We ran HSE06 on a substitutional Ni atom in carbon (C) in Fd-3m (charge 0, spin 1, about C3v symmetry, nucleus: C with 4 C at 1.53 to 1.55 Å, 3.85 Å from the atom with the most spin, mean of 3 alike) and found that its A_iso(¹³C) is 7.75 MHz, its axial component b of the carbon-13 hyperfine tensor (A∥ = a + 2b) is 1.20 MHz, its atomic spin population (Voronoi partitioning) is 0.016 electrons, its s-orbital spin population in the atom's PAW sphere is 0.002 electrons and its atomic p spin population ρ_p (PAW sphere) is 0.010 electrons. We ran DD-PBE0 on HSE06 geometries on an Ag substitutional on Si in beta-silicon carbide (3C polytype, charge 0, spin 3/2, about Td symmetry, nucleus: C with 4 Si at 1.88 to 1.89 Å, 4.78 Å from the atom with the most spin, mean of 12 alike) and found that its A_iso(¹³C) is 4.74 MHz, its axial component b of the carbon-13 hyperfine tensor (A∥ = a + 2b) is 1.44 MHz and its atomic spin population (Voronoi partitioning) is 0.038 electrons.